Simulation summary

* Ca₄Au₄Si₃Ge in R3: DFT-PBEsol calculated energy gap 0.00 eV
* Fe4Ir2GaSn in P-4m2, on the lattice of Fe4Ir2GaGe: DFT-r2SCAN calculated energy gap 0.00 eV
* SrTiV₂O₈ in P3̄m1, started as P-3: RS-DDH calculated energy gap 4.26 eV
* HgCr₂O₄ in I4₁/amd: evGW0@r²SCAN calculated energy gap 1.91 eV
* Zn₃STe₂ in P3m1, -0.5% uniaxial strain along [1-100]: DFT-PBEsol calculated energy gap 0.23 eV
* LiNbRhIn in F4̄3m: r²SCAN0 calculated energy gap 1.92 eV
* C₁₄H₁₂O₈S₄ in P1̄, at 1.5 GPa: DFT (LDA) calculated energy gap 0.58 eV
* wolframite InTaO4 in P2/c, +1.5% shear strain between [100] and [010]: HSE06@PBE calculated energy gap 5.45 eV